Computed values

Calculations on the band of the O-H stretch of OH bonded to Zr (one mode per cell) at the reacting site after the step Zr-O-H* + Hf(NMe2)4 → Zr-O-Hf(NMe2)3* + HNMe2 (earlier: ZrCl4 binds at O-H and loses Cl as HCl, then H2O replaces the grafted group's Cl with OH, releasing HCl (three times)) on SiO2(101) (α-cristobalite, 4.9 single silanols/nm²) (1.6 nm² surface cell) with rev-vdW-DF2 (remark: the product may have lower forms) yield a mean bond length ⟨r⟩ of the stretching bonds of 0.969 Å.

With r2SCAN+rVV10, we obtain for the band of the Mo-Cl stretch of Cl bonded to Mo (one mode per cell) at the reacting site after the step MoO2Cl2 → MoOCl2* + O* on bare Ir(111) (1.0 nm² cell) (remark: the product may have lower forms) a mean bond length ⟨r⟩ of the stretching bonds of 2.259 Å and an interatomic force constant along the bond axis, from the Cartesian Hessian of 14.2 eV/Å².

Calculations on the band of the antisymmetric N-H stretch of weakly hydrogen-bonded NH2 bonded to Si (one mode per cell) at the reacting site after the step N-H* + Ru(EtCp)(dmpd) → N-Ru(EtCp)* + Hdmpd (dmpd = 2,4-dimethylpentadienyl) on β-Si3N4(0001) with 6.0 NH2/nm² and 6.0 NH/nm² (1.5 nm² surface cell) with PBEsol (remark: the product may have lower forms) yield a mean bond length ⟨r⟩ of the stretching bonds of 1.022 Å.

With rev-vdW-DF2, we obtain for the band of the Ga-O stretch of OH bonded to Ga (the higher in wavenumber of 2 such; one mode per cell) at the reacting site before the step O-H* + MoO2Cl2 → O-MoO2Cl* + HCl on amorphous InGaZnO4 with 6.9 OH/nm² (1.2 nm² surface cell) (remark: one small patch, and a learned potential made the glass) a mean bond length ⟨r⟩ of the stretching bonds of 1.807 Å.

With r2SCAN+rVV10, we obtain for the band of the symmetric Mo-Si stretch of SiH bonded to four Mo (one mode per cell) at the reacting site after the step SiH2Cl* → SiH2* + Cl* (earlier: SiH2Cl2 dissociates at its bond to Cl) on clean Mo(110) (1.1 nm² surface cell) (remark: the product may have lower forms) a mean bond length ⟨r⟩ of the stretching bonds of 2.604 Å and an interatomic force constant along the bond axis, from the Cartesian Hessian of 4.8 eV/Å².

Calculations on the band of the C-H stretch of CH3 bonded to N (mixed with the antisymmetric C-H stretch of CH3 bonded to N; the higher in wavenumber of 2 such; one mode per cell) at the reacting site after the step HfCp(NMe2)3 → Hf(C5H5)(NMe2)2* + NMe2* on clean (100) face of silicon with p(2×2)-ordered buckled dimers (1.2 nm² surface cell) with PBEsol (remark: the product may have lower forms) yield a mean bond length ⟨r⟩ of the stretching bonds of 1.110 Å.